Calculated properties

Within PBE, Ge4Se3S (Pm-3m) is found to have an atomic volume of 22.1 Å³/atom.
Within revPBE+SOC, RuTi (Pm-3m) (on the lattice of RuAl) is found to have a mean density of states in a window of roughly ±0.2 eV centred on EF of 0.251 states/eV per atom and a mean Fermi speed of 7.845 10⁵ m/s.
HfVSe4 (P2/m) was studied in PBE, where its mean density of states in a window of roughly ±0.2 eV centred on EF equals 0.428 states/eV per atom, its near-EF spin polarization equals 70.15 % and its largest on-site spin moment equals 1.657 Bohr magnetons.
Within PBE, In2GaAlO6 (Cm) (+3% biaxial strain in the (001) plane) is found to have a calculated minimum direct energy gap of 1.262 eV.
SiGe (Cm) (at 1 GPa) was studied in PBE, where its lattice constant a equals 14.21 Å, its b-axis lattice constant equals 3.962 Å, its lattice constant c equals 6.493 Å, its mass per unit volume equals 3.690 g cm⁻³, its average nearest-neighbor distance equals 2.393 Å and its shortest Ge nearest-neighbour distance equals 2.379 Å.
alpha-BeCl2 (Ibam) (-2% biaxial strain in the (100) plane) was studied in r2SCAN+D3(BJ), where its lowest zone-center optical phonon frequency (negative if imaginary) equals 74.42 cm^-1.
SnCuO2 (P4mm) was studied in r2SCAN+D3(BJ), where its mean Fermi speed equals 4.342 10⁵ m/s.
Within SevenNet-l3i5 (machine-learned potential), Sr2PbSnO6 (P4/mmm) is found to have an elastic stiffness coefficient c44 of 29.47 GPa, a polycrystalline Poisson's ratio ν (Hill average) of 0.308, an isotropic aggregate VP of 5.327 km/s, a polycrystalline transverse sound velocity of 2.806 km/s and a Debye temperature (elastic) of 379.8 K.
InB4Sb5 (Cm) was studied in LDA, where its mean density of states in a window of roughly ±0.2 eV centred on EF equals 0.099 states/eV per atom.
Within PBE, a 2D form of SnSTe is found to have an average nearest-neighbor distance of 2.830 Å, a thickness t measured between outermost atomic centres of 4.061 Å, a lattice constant a of 3.638 Å and an average of the 6 shortest interatomic distances from the Sn site of 2.943 Å.
TiGeSi (F222) (-3% uniaxial strain along [001], other dimensions held) was studied in PET-OMat-S (machine-learned potential), where its E(ε) − E(0) equals 15.67 meV/atom and its σ (uniaxial, tension positive) equals -11.52 GPa.
Within revPBE, Cd2InN (Cmcm) is found to have an atomic volume of 21.3 Å³/atom.